Simulation summary

According to Tersoff (force field), ordered Si0.75Ge0.25 [C2] has a ΔE_mix vs. P43212 Ge and P43212 Si of 21.92 meV/atom.